{"formula": "trigonal WTaCN", "sg": "P31m", "case": "at the lattice parameters of TaNbCN", "xc": "DFT (PBEsol)", "calculated band gap E_g [eV]": 0.00}
{"formula": "monoclinic AgLi5Cl6", "sg": "C2/m", "case": "biaxially strained by -2% in the (010) plane", "xc": "vdW-DF-C09", "calculated band gap E_g [eV]": 3.97}